Calculated properties

Compound & Space group & Theory & Mean distance from Na to its 4 nearest neighbours [Å] \\
\hline
Ta2AgNaCs4S8 & No. 22 & DFT (PBEsol) & 2.643 \\